Compound; Case; Method; Electron affinity [eV]
(100) CaC2-type barium peroxide surface; 9.4 Å film; DFT (r2SCAN); 1.5